HSE06 gives a B-for-Ga substitution (BGa) in monoclinic gallium sesquioxide (Ga(tet) site, q = 0, off-center B) a distance from B to O (the nearest O among the neighbors of B and of its starting site) of 1.39 Å, a stretching force constant between B and O (the nearest O among the neighbors of B and of its starting site) of 21.6 eV/Å², a distance from B to O (the 2nd to 3rd nearest O among the neighbors of B and of its starting site) of 1.42 Å, a stretching force constant between B and O (the 2nd to 3rd nearest O among the neighbors of B and of its starting site) of 16.9 eV/Å², a distance from B to O (the 4th nearest O among the neighbors of B and of its starting site) of 2.54 Å and a stretching force constant between B and O (the 4th nearest O among the neighbors of B and of its starting site) of -2.9 eV/Å².